Within HSE06, the Hf-vacancy pair (Hf_Ge–Va_Ge) in α-quartz germania (charge -1, spin 1/2, about C1 symmetry, nucleus: Ge with 4 O at 1.73 to 1.85 Å, 2.73 Å from the atom with the most spin) (remark: the isotropic part lacks core polarization) is found to have an isotropic ⁷³Ge hyperfine coupling a of 9.38 MHz and an axial ⁷³Ge hyperfine coupling b (A∥ = a + 2b) of 0.25 MHz.
Within DD-PBE0 on HSE06 geometries, N on Ge's site next to interstitial O in diamond-cubic Ge [Fd-3m] (at the measured lattice, charge 0, spin 1/2, about C1 symmetry, nucleus: Ge with 4 Ge at 2.45 Å, 4.01 Å from the atom with the most spin) (remark: the isotropic part lacks core polarization) is found to have an isotropic ⁷³Ge hyperfine coupling a of -16.6 MHz and an axial ⁷³Ge hyperfine coupling b (A∥ = a + 2b) of -1.81 MHz.
Within HSE06, a substitutional Ir impurity at the Si site (Ir_Si) in zinc-blende Si0.5Ge0.5 (an ordered alloy, charge 0, spin 1/2, about C3v symmetry, nucleus: Ge with 4 Si at 2.40 Å, 5.99 Å from the atom with the most spin, mean of 3 alike) (remark: the isotropic part lacks core polarization) is found to have an isotropic ⁷³Ge hyperfine coupling a of -8.87 MHz and an axial ⁷³Ge hyperfine coupling b (A∥ = a + 2b) of -1.32 MHz.